Computed values

At the DFT (PBEsol) level, ordered Ga₀.₈₇₅Al₀.₁₂₅Sb in P3m1, no. 156 shows a density of 5.396 g/cm³, a mean distance to the nearest neighbour of 2.647 Å, a lattice constant a of 4.315 Å, a lattice constant c of 28.43 Å and a mean distance from the Sb site to its 4 nearest neighbours of 2.650 Å.
In the lab, LiTiO2 (Fm-3m) shows a density of 3.8 g/cm³ (powder, cubic, disordered Li and Ti). According to DFT (PBEsol), layered LiTiO₂ in R3̄m, no. 166 has a density of 4.077 g/cm³, a mean distance to the nearest neighbour of 2.054 Å, a lattice constant a of 2.876 Å, a lattice constant c of 14.81 Å and a mean distance from the Ti site to its 6 nearest neighbours of 2.038 Å.
According to DFT (PBE), Ir₂O₃ in Pnma, no. 62 has a density of 9.723 g/cm³, a mean distance to the nearest neighbour of 1.949 Å, a lattice constant a of 12.36 Å, a lattice constant b of 2.719 Å, a lattice constant c of 8.790 Å and a mean distance from the Ir site to its 7 nearest neighbours of 2.355 Å.
According to DFT (PBEsol), ordered Mg₃P₁.₅As₀.₅ in R3̄m, no. 166 has a density of 2.382 g/cm³, a mean distance to the nearest neighbour of 2.593 Å, a lattice constant a of 8.585 Å and a mean distance from the Mg site to its 8 nearest neighbours of 2.812 Å.
At the DFT (PBEsol) level, In₃Al₂NSb₄ in R3m, no. 160 shows a density of 5.247 g/cm³, a mean distance to the nearest neighbour of 2.562 Å, a lattice constant a of 4.286 Å, a lattice constant c of 53.69 Å and a mean distance from the N site to its 4 nearest neighbours of 2.406 Å.
According to rev-vdW-DF2, Sb₂RuCoO₆ in P4mm, no. 99 has a density of 6.453 g/cm³, a mean distance to the nearest neighbour of 1.989 Å, a lattice constant a of 3.747 Å, a lattice constant c of 9.153 Å and a mean distance from the Ru site to its 6 nearest neighbours of 2.024 Å.
According to DFT (PBEsol), In₃AlNAs₃ in P3m1, no. 156 has a density of 5.426 g/cm³, a mean distance to the nearest neighbour of 2.356 Å, a lattice constant a of 4.035 Å, a lattice constant c of 13.24 Å and a mean distance from the N site to its 4 nearest neighbours of 2.255 Å.
According to DFT (PBE), TaSbO₅ in Cmmm, no. 65 has a density of 4.777 g/cm³, a mean distance to the nearest neighbour of 1.919 Å, a lattice constant a of 7.534 Å, a lattice constant b of 9.385 Å, a lattice constant c of 7.525 Å and a mean distance from the Sb site to its 5 nearest neighbours of 1.931 Å.